CsCl-type NiAl bicrystal with Ru-for-Ni substitution at its Σ5 (310)[001] symmetric tilt boundary, 1.29 at/nm² of solute / DFT (r2SCAN) (remark: not checked against measurements) / segregation energy from the same sort of site in bulk NiAl (negative if bound) (most stable site) -0.40 eV